Calculated properties

compound & space group & theory & formation energy per atom [eV per atom] \\
\hline
AgCd2InS4 & Cm & r²SCAN+rVV10 & -0.65 \\